Calculated properties

NaTlF4 in I41/amd, no. 141 / DFT-r2SCAN / magnetic moment: 0.00 μB per atom
CeMgN2 in R-3m / DFT-r2SCAN / magnetic moment: 0.00 μB per atom
Sc2FeOs3 in P63/mmc, no. 194 / DFT-r2SCAN / magnetic moment: 0.36 μB per atom
HgMo2F6 in Fm-3m, no. 225 / r2SCAN+U / magnetic moment: 0.00 μB per atom